DFT results

* rhombohedral Li2ReO3 (space group R-3c): DFT (PBEsol) D(E) averaged from about 0.4 eV below to about 0.4 eV above E_F 0.458 states/eV per atom, spin polarization near the Fermi level -0.24 %, maximum local spin moment 0.362 μ_B
* rhombohedral CrZrCN (space group R3m): DFT (PBEsol) (remark: not the ground state) polycrystalline longitudinal sound velocity 8.127 km s⁻¹, transverse wave speed c_T in a polycrystalline solid 4.851 km s⁻¹, Debye temperature (elastic) 732.6 K
* tetragonal SrPdAl3 (100) surface (space group I4mm), 13.0 Å thick film: HSEsol calculated E_g 0.0 eV
* Sc7NiI12 (space group R-3), neutral Sc vacancy (10-fold site), 40-atom cell, from the pure elements: HSE06 hybrid DFT (remark: doubtful: it includes the strain energy of another functional's geometry) ΔE_f 2.1 eV